Calculated properties

1. (1$\bar{1}$02) face of alpha-phase Al$_{2}$O$_{3}$, hydroxylated to 4.1 terminally bound and 4.1 bridge-bonded OH per nm², C atom (in C2H5S; bonded to 2 H, C and S) of reacted EtSH (split into C2H5S (on Al) and H (on O)), θ = 0.82 nm⁻²: PBEsol ΔSCF on r²SCAN+rVV10 geometries (remark: not checked against measurements; other products may be lower) ΔBE(C 1s) relative to C bonded to 2 H, C and S in gaseous C2H5SH -1.60 eV